| Compound | System | Method | Remark | Result |
|---|---|---|---|---|
| interstitial O in non-crystalline Ga<sub>2</sub>O<sub>3</sub> | site that forms a peroxide in charge state 0, with O–Ga bond lengths of 1.89 and 2.02 Å for one O and 1.88 and 2.05 Å for the other, E<sub>F</sub> at the CBM, referenced to ½O<sub>2</sub> | HISS | a learned potential made the glass; not checked against measurements, and a related check on crystals missed; one site in one model | formation energy (charge 0) 1.47 eV; formation energy (charge -2) -2.93 eV |
| Hf(N(CH3)2) adsorbed on Si-terminated HfSi(210) (axes b < c < a) | - | optB88-vdW//rev-vdW-DF2 | the same calculation in rev-vdW-DF2 missed its lab check | formation energy (against Hf(s), CH4(g), NH3(g) and H2(g)) 1.35 eV |
| Ir(acac)(CO) on Ir(111) | acac: acetylacetonate | r2SCAN+rVV10//rev-vdW-DF2 | the same calculation in rev-vdW-DF2 missed its lab check | formation energy (against Ir(s), CH4(g), H2O(g) and H2(g)) 6.72 eV |
| Ru(PF<sub>3</sub>) on the (0001) surface of ruthenium precovered with 5.9 phosphorus atoms per nm² | in-plane cell area 1.02 nm² | optB88-vdW//rev-vdW-DF2 | the same calculation in rev-vdW-DF2 missed its lab check on clean surfaces; the surface itself rearranges | formation energy (against Ru(s), HF(g), PH3(g) and H2(g)) -2.79 eV |
| interstitial fluorine in amorphous indium gallium oxide (In:Ga = 1:2) | fluoride site in the -1 state, cation–F distances 2.11 Å (In), 2.12 Å (Ga), 2.46 Å (In), E<sub>F</sub> at the CB edge, vs. ½F<sub>2</sub> | DD-PBE0 | a learned potential made the glass; not checked against measurements; one site in one model | formation energy (charge -1) -3.70 eV |
| SiCl_ad on the Si-terminated (112) facet of tetragonal MoSi<sub>2</sub> in the presence of 7.3 preadsorbed silicon atoms per nm² | in-plane cell area 1.24 nm² | r2SCAN+rVV10//rev-vdW-DF2 | the same calculation in rev-vdW-DF2 missed its lab check on clean surfaces; the surface itself rearranges; the layer rearranges into a lower form than its reference; the search may have missed a lower arrangement of the layer | formation energy (against SiH4(g), HCl(g) and H2(g)) -1.13 eV; change in adsorption energy from the clean surface (positive if weaker) 0.00 eV |
| H interstitial near the Al<sub>2</sub>O<sub>3</sub>/4H-SiC(0001) interface | 1.2 Å into the amorphous Al2O3 from interface 1, the Si face, (0001), of 4H-SiC against Al2O3, bonded to 1 O at charge +1, bonded to 2 Al at charge -1, Fermi level at the VBM of 4H-SiC, against H2 molecules | HSE | one site in one model; includes a wider rearrangement of the stack; its depth differs with its charge; not checked against measurements | formation energy (charge -1) 2.92 eV |
| AlI4 adsorbed on Al-terminated Al3Ta(110) | - | RPBE//rev-vdW-DF2 | the same calculation in rev-vdW-DF2 missed its lab check; a bond is so stretched that an adsorbate may be little more than its pieces; some starts fell apart, so it may be short-lived | formation energy (against Al(s), HI(g) and H2(g)) -4.77 eV |
| HCO adsorbed on the N/Ti-terminated TiN(100) surface | - | optB88-vdW//rev-vdW-DF2 | the same calculation in rev-vdW-DF2 missed its lab check | formation energy (against CH4(g), H2O(g) and H2(g)) 1.73 eV |
| interstitial O near the a-Al<sub>2</sub>O<sub>3</sub>/a-InGa<sub>3</sub>Zn<sub>2</sub>O<sub>8</sub> interface | 0.9 Å into the amorphous InGa3Zn2O8 from interface 2, bonded to 1 Al + 1 Ga + 1 O at charge +2, bonded to 1 Ga + 1 In + 1 Zn at charge -2, Fermi level at the VBM of amorphous InGa3Zn2O8, against O2 molecules | HISS | one site in one model; includes a wider rearrangement of the stack; the defect moves or rebonds away from this site; not converged with the cell's size; its depth differs with its charge; not checked against measurements | formation energy (charge -1) 3.99 eV; formation energy (charge -2) 5.39 eV |
| NiCp adsorbed on Ni-terminated δ-Ni2Si(100) (axes b < a < c) | - | RPBE//rev-vdW-DF2 | the same calculation in rev-vdW-DF2 missed its lab check | formation energy (against Ni(s), CH4(g) and H2(g)) 5.76 eV |
| Ti(CH3NCH2)(N(CH3)2)2Cp adsorbed on Si-terminated C54-TiSi2(111) | - | optB88-vdW//rev-vdW-DF2 | the same calculation in rev-vdW-DF2 missed its lab check | formation energy (against Ti(s), CH4(g), NH3(g) and H2(g)) 8.09 eV |
| SiF on the (110) surface of molybdenum precovered with 14.3 silicon atoms per nm² | in-plane cell area 1.12 nm² | r2SCAN+rVV10//rev-vdW-DF2 | the same calculation in rev-vdW-DF2 missed its lab check on clean surfaces | formation energy (against HF(g), SiH4(g) and H2(g)) -1.56 eV; change in adsorption energy from the clean surface (positive if weaker) 1.27 eV |
| vacant O site near the boundary between non-crystalline SiO<sub>2</sub> and non-crystalline InGaZnO<sub>4</sub> | 2-coordinated site (all Si) in a-SiO<sub>2</sub>, 4.3 Å away from interface 2, E<sub>F</sub> at the top of the a-InGaZnO<sub>4</sub> valence band, μ set by molecular O<sub>2</sub> | r²SCAN | one site in one model; not checked against measurements | formation energy (charge 0) 5.52 eV |
| W((CH3)3CN)(N(CH3)2)2 adsorbed on Si-terminated tetragonal WSi2(112) | - | optB88-vdW//rev-vdW-DF2 | the same calculation in rev-vdW-DF2 missed its lab check | formation energy (against W(s), CH4(g), NH3(g) and H2(g)) 3.76 eV |
| interstitial oxygen in amorphous indium zinc oxide (In:Zn = 1:3) | at a site where it rests at charge 0 as a peroxide ion, with O bonded to Zn at 1.94 Å, In at 2.17 Å, and O bonded to Zn at 1.98 Å, In at 2.24 Å, In at 2.63 Å, Fermi level at the conduction band minimum, against ½O2 | r²SCAN | a learned potential made the glass; not checked against measurements, and a related check on crystals missed; one site in one model | formation energy (charge 0) 0.78 eV |